Calculated properties

According to r2SCAN+D3(BJ), HfZrSe2Te2 (P2/m) has a lowest zone-center optical phonon frequency (negative if imaginary) of -61.30 cm-1.
At the PBEsol level, GaInO3 (R32) shows a lowest zone-center optical phonon frequency (negative if imaginary) of 128.9 cm-1, a lattice thermal conductivity (κ_xx + κ_yy + κ_zz)/3 at 300 K of 8.673 W/mK, a κ_lat ⊥ c at 300 K of 8.916 W/mK, a phonon thermal conductivity along the c-axis at 300 K of 8.188 W/mK and an average lattice thermal conductivity of the isotopically pure crystal at 300 K of 8.694 W/mK.